DFT results

nitrogen vacancy near the interface of (1-100)-oriented GaN with Si₃N₄, 4.4 Å from the interface 2 plane, in GaN, coordinated to 4 Ga | HSE06 (remark: one site in one model; this method missed its lab check) | E(+1/0) − E_V, with E_V of GaN: 3.00 eV | CTL (+1/0) depth below the GaN CBM: 0.21 eV | ε(+1/0) − E_VBM, a-Si₃N₄: 2.02 eV | thermodynamic transition level (+1/0), energy below the conduction band minimum of amorphous Si₃N₄: 2.42 eV | E(0/-1) − E_V, with E_V of GaN: 3.09 eV | CTL (0/-1) depth below the GaN CBM: 0.12 eV
a Ga dangling bond (backed by three N) with added S near the interface of SiO2 on the polar faces of GaN, 0.7 Å into the GaN from interface 1, the Ga face, (0001), of GaN against SiO2 | HSE06 (remark: one site in one model; one charge is only metastable; a lower structure may be missing; the passivant also bonds to other atoms; includes a wider rearrangement of the stack; its depth differs with its charge; this method missed its lab check) | E(+3/+2) − E_V, with E_V of GaN: -0.18 eV
Ga vacancy near the interface of coherently strained Al₀.₂₅Ga₀.₇₅N on GaN(0001), depth 6.2 Å in GaN, interface 1 = Ga-polar (0001) GaN meeting Al₀.₂₅Ga₀.₇₅N, 4 N nearest neighbours | HISS (remark: one site in one model; the defect moves or rebonds away from this site; the same calculation in HSE06 missed its lab check) | E(+4/+3) − E_V, with E_V of GaN: 0.69 eV | E(+3/0) − E_V, with E_V of GaN: 1.01 eV
F on N's site with added H near the interface of Al2O3 on GaN(0001), 0.4 Å into the GaN from interface 1, the Ga face, (0001), of GaN against Al2O3 | HSE06 (remark: one site in one model; one charge is only metastable; includes a wider rearrangement of the stack; this method missed its lab check) | E(+1/0) − E_V, with E_V of GaN: 3.53 eV
V_Ga(H)_3 defect near the interface of an Al₂SiO₅ overlayer on GaN(0001), in the GaN, 3.5 Å away from interface 1 with Al₂SiO₅, gallium face (0001) | TASK (remark: one site in one model; one charge is only metastable; includes a wider rearrangement of the stack; an unsure charge correction; its depth differs with its charge; the same calculation in HSE06 missed its lab check) | E(+2/+1) − E_V, with E_V of GaN: -1.77 eV
oxygen vacancy near the interface of (0001)-oriented GaN with HfO₂, depth 0.8 Å in a-HfO₂ from interface 1 with the Ga face (0001) of GaN | TASK (remark: one site in one model; one charge is only metastable; the glass itself may hold the carrier; includes a wider rearrangement of the stack; the same calculation in HSE06 missed its lab check) | E(0/-1) − E_V, with E_V of GaN: 3.90 eV | E(0/-2) − E_V, with E_V of GaN: 3.97 eV